Calculated properties

compound	space group	theory	result
LiEuP	P63/mmc	r2SCAN	highest magnetic moment on any atom 6.84 Bohr magnetons; magnetic polarization J 1.32 T; Fermi-level spin polarization magnitude 100 %; lowest energy among non-FM spin configurations, referenced to FM 18 meV per magnetic atom
CsKI2	R-3m	HSE06	calculated lowest direct bandgap 4.94 eV